Calculated properties

According to HSE06 hybrid DFT, C_O–Lu_Hf in m-HfO2 (remark: the host may rearrange around C_O–Lu_Hf(+5); C_O–Lu_Hf(+5) may not be converged) has a metastable charge-state transition level (+5/+4) referenced to the VBM of 2.84 eV and a metastable charge-state transition level (+5/+4) under the CBM of 2.85 eV. At the r2SCAN meta-GGA level, Ti_Zr–O_i in monoclinic ZrO2 shows a metastable acceptor ionization energy (0/-1) of 1.82 eV and a metastable charge-state transition level (-1/-2) referenced to the VBM of 1.29 eV. At the HSE06 hybrid DFT level, Ga_Hf–La_Hf in HfZrO4 (Pc, No. 7) (ordered alloy) (remark: the host may rearrange around Ga_Hf–La_Hf(0)) shows a metastable acceptor ionization energy (0/-1) of 1.89 eV and a metastable charge-state transition level (0/-1) under the CBM of 3.69 eV.